We ran rev-vdW-DF2 on Sn$_{2}$SBr$_{2}$ [R$\bar{3}$m, no. 166] and found that its lowest optical phonon at the zone centre (negative if imaginary) is 46.97 cm⁻¹.
When BaCrFeP$_{2}$O$_{8}$ [R3, no. 146] is calculated with CHGNet 0.3.0 (machine-learned potential), the lowest optical phonon at the zone centre (negative if imaginary) is -145.7 cm⁻¹.
We ran r²SCAN on Os$_{4}$IrCoSi$_{2}$ [P$\bar{4}$m2, no. 115] and found that its lowest optical phonon at the zone centre (negative if imaginary) is 37.52 cm⁻¹.
When BaZn$_{2}$Si [Cmcm, no. 63] is calculated with GGA-PBEsol, the lowest optical phonon at the zone centre (negative if imaginary) is 54.82 cm⁻¹.
When diiron trisulfide (Fe$_{2}$S$_{3}$) [P2$_{1}$/m, no. 11] is calculated with PET-OMat-S (machine-learned potential), the lowest optical phonon at the zone centre (negative if imaginary) is 118.7 cm⁻¹.
When Lu2GeSe [R-3m] is calculated with HSE, the lowest optical phonon at the zone centre (negative if imaginary) is 91.82 cm⁻¹.
We ran GGA-PBEsol on HgZnSSe [R3m, no. 160] ((0001) biaxial strain, ε = -3%) and found that its lowest optical phonon at the zone centre (negative if imaginary) is 31.40 cm⁻¹.
We ran GGA-PBEsol on Cs$_{2}$Se$_{5}$ [C2/m, no. 12] and found that its lowest optical phonon at the zone centre (negative if imaginary) is 24.19 cm⁻¹.
We ran GGA-PBEsol on CdIrF$_{6}$ [R$\bar{3}$, no. 148] and found that its lowest optical phonon at the zone centre (negative if imaginary) is 106.0 cm⁻¹.
We ran PET-OMAD-S (machine-learned potential) on Ag$_{12}$Zn$_{3}$Sn [P4/mmm, no. 123] and found that its lowest optical phonon at the zone centre (negative if imaginary) is 40.56 cm⁻¹.
We ran GGA-PBEsol on SiSn [P6$_{3}$mc, no. 186] and found that its lowest optical phonon at the zone centre (negative if imaginary) is 44.61 cm⁻¹.
We ran rVV10 on SnIrSSe$_{3}$ [Pm, no. 6] and found that its lowest optical phonon at the zone centre (negative if imaginary) is 75.27 cm⁻¹.
When GaAlBSb$_{3}$ [Cm, no. 8] is calculated with SevenNet-0 (machine-learned potential), the lowest optical phonon at the zone centre (negative if imaginary) is 52.92 cm⁻¹.
We ran PET-OMat-S (machine-learned potential) on CoPt2Pd [P4/mmm] and found that its lowest optical phonon at the zone centre (negative if imaginary) is 79.74 cm⁻¹.
When V$_{12}$Ga$_{2}$SiGe [Fm$\bar{3}$, no. 202] is calculated with PET-OMat-S (machine-learned potential), the lowest optical phonon at the zone centre (negative if imaginary) is 113.3 cm⁻¹.
We ran r²SCAN on α-niobium(IV) oxide (under 3 GPa) and found that its lowest optical phonon at the zone centre (negative if imaginary) is 69.53 cm⁻¹.
When Ga5NPAs3 [Cm] is calculated with PET-OMat-S+D3(BJ) (machine-learned potential), the lowest optical phonon at the zone centre (negative if imaginary) is 66.09 cm⁻¹.
When Ni$_{3}$Co$_{7}$ [C2/m, no. 12] is calculated with PET-OMat-S (machine-learned potential), the lowest optical phonon at the zone centre (negative if imaginary) is 124.7 cm⁻¹.
We ran PET-OMAD-S (machine-learned potential) on ScPTe [P4/nmm, no. 129] and found that its lowest optical phonon at the zone centre (negative if imaginary) is 37.59 cm⁻¹.
When a sheet of HfZrS$_{2}$Te$_{2}$ (uniaxially strained in-plane by +1.5%, normal to a shortest lattice vector, remaining dimensions unchanged) is calculated with r²SCAN (remark: doubtful: the k-mesh, or the interpolation on it, may be too coarse), the lowest optical phonon at the zone centre (negative if imaginary) is -127.6 cm⁻¹.
When PdPt$_{4}$Ni$_{3}$ [I4/mmm, no. 139] is calculated with PET-OMat-S (machine-learned potential), the lowest optical phonon at the zone centre (negative if imaginary) is 74.08 cm⁻¹.
When Cr$_{3}$FeS$_{4}$ [I$\bar{4}$2m, no. 121] is calculated with MACE-MPA-0 (machine-learned potential), the lowest optical phonon at the zone centre (negative if imaginary) is 37.26 cm⁻¹.
When InAl$_{3}$Sb$_{3}$As [P3m1, no. 156] is calculated with GGA-PBEsol, the lowest optical phonon at the zone centre (negative if imaginary) is 30.08 cm⁻¹.
When BeHg$_{2}$ZnTe$_{4}$ [R3m, no. 160] is calculated with GGA-PBEsol, the lowest optical phonon at the zone centre (negative if imaginary) is 18.07 cm⁻¹.
We ran PET-MAD-S 1.6 (machine-learned potential) on MgTiN$_{2}$ [I4$_{1}$/amd, no. 141] and found that its lowest optical phonon at the zone centre (negative if imaginary) is 104.4 cm⁻¹.
We ran PET-OMat-S (machine-learned potential) on Ag2ZnSnSe2Te2 [C2] and found that its lowest optical phonon at the zone centre (negative if imaginary) is 30.01 cm⁻¹.
We ran MACE-MPA-0 (machine-learned potential) on Hf$_{3}$Ta$_{3}$In$_{2}$ [I4mm, no. 107] and found that its lowest optical phonon at the zone centre (negative if imaginary) is 60.65 cm⁻¹.
When Pb4Zr3O10 [I4/mmm] is calculated with MACE-MPA-0 (machine-learned potential), the lowest optical phonon at the zone centre (negative if imaginary) is -116.7 cm⁻¹.
When RhCo2Ir2Al5 [P4/mmm] is calculated with HSE (remark: doubtful), the lowest optical phonon at the zone centre (negative if imaginary) is 75.78 cm⁻¹.
When C30H10F6N2O4S2 [P21/c] is calculated with r2SCAN+D3(BJ), the lowest optical phonon at the zone centre (negative if imaginary) is 31.56 cm⁻¹.
When CaIn2Se4 [P-42m] is calculated with PET-OMat-S (machine-learned potential), the lowest optical phonon at the zone centre (negative if imaginary) is 47.40 cm⁻¹.
When TaNbCo$_{6}$ [Pmm2, no. 25] is calculated with GGA-PBEsol, the lowest optical phonon at the zone centre (negative if imaginary) is 119.0 cm⁻¹.